DFT results

We ran r2SCAN on a Na_Mg center in MgIn2S4 (No. 141) (sublattice concentration 1/4) and found that its substitution energy E_sub is 2.38 eV. When a Hf_Zr center in Zr2BC (No. 166) (sublattice concentration 1/14) is calculated with PET-OMat-S (machine-learned potential), the substitution energy E_sub is -0.08 eV. When a Ge_Ga center (site 2 of 4) in Ga4Al2As5N (No. 6) (sublattice concentration 1/8) is calculated with r2SCAN, the substitution energy E_sub is 1.17 eV. When a Nb_Ti center in TiN (sublattice concentration 1/16) is calculated with LDA (remark: doubtful: it includes the strain energy of another functional's geometry), the substitution energy E_sub is 1.56 eV.